Sc4GeAsTe2 in P2/m, aluminum substitutional on arsenic, 1 out of 4 / GGA-PBEsol / substitution energy: 3.2 eV
tetragonal yttrium disilicide, zirconium substitutional on yttrium, 1 out of 10 / PET-OMAD-S (machine-learned potential) / substitution energy: 0.7 eV
Ti3Ta3Ge4 in C2, As substituting for Ge (site 2 of 3), 1 in 12 / SevenNet-l3i5 (machine-learned potential) / substitution energy: -0.3 eV
4H-zinc sulfide, beryllium substitutional on zinc (site 1 of 2), 1 out of 16 / HSE / substitution energy: -0.2 eV